Computed values

| compound | symmetry | system | theory | remark | mean electron mass [m_e] |
|---|---|---|---|---|---|
| As1 B4 P1 Sb2 | Amm2, #38 | - | WC | - | 0.31 |
| Au1 Cs2 P1 | Cmcm, #63 | - | DFT (r2SCAN) | - | 0.41 |
| ordered Si0.5Ge1.5C3 | Cm, #8 | - | DFT (r2SCAN) | - | 0.48 |
| Ir1 Na1 Se2 | R3m, #160 | - | DFT-LDA | - | 0.25 |
| MgCdVO4 | Cm | - | r²SCAN+D3(BJ) | doubtful | 1.57 |
| Al3 As2 Sb1 | Pmn21, #31 | - | DFT (PBEsol) | - | 0.33 |
| Bi4O4TeS | Cmmm | - | DFT-LDA | doubtful: the gap is so narrow that the bands may be inverted | 0.16 |
| H4 In1 Na1 | Cmcm, #63 | - | DFT (PBEsol) | - | 0.60 |
| Sr4As2HBr | R-3m | - | MS1 | - | 0.68 |
| Li2SiN2 | I4/mmm | on the lattice of Li2CN2 | DFT (r2SCAN) | - | 0.32 |
| F6 K1 Ta1 | Fm-3m, #225 | - | TM | doubtful | 7.22 |
| Ca1 Cd1 Te4 Zn2 | R3m, #160 | - | r²SCAN-L | - | 0.13 |
| AcScTeO6 | P312 | - | PBEsol+D3(BJ) | - | 0.53 |
| AgAlCl3Br | P1 | - | DFT (r2SCAN) | - | 0.46 |
| RbScCdF6 | P312 | - | DFT (r2SCAN) | - | 0.69 |
| K2 Pd3 Se4 | Fmmm, #69 | - | DFT (PBEsol) | - | 0.54 |
| Rb4K2Au4BrCl | Imm2 | - | r²SCAN+D4 | - | 0.38 |
| Ag3 In1 Sc2 Se6 | C2/m, #12 | - | hybrid DFT (HSE06) | doubtful | 0.68 |
| ordered CuGa0.5Al0.5Se0.5S1.5 | P1, #1 | - | hybrid DFT (HSE06) | - | 0.21 |
| Al6 As5 N1 | P31m, #157 | - | DFT (r2SCAN) | - | 0.16 |
| Ag1 Ba4 Li3 P4 | Imm2, #44 | - | DFT (r2SCAN) | doubtful | 0.43 |
| Bi2S2Se | Immm | - | DFT (r2SCAN) | - | 0.18 |
| Cd2MnI5Cl | Cm | - | r²SCAN+rVV10 | - | 0.72 |
| Ba1 O1 Te1 Zn1 | P3m1, #156 | - | mTASK | - | 0.21 |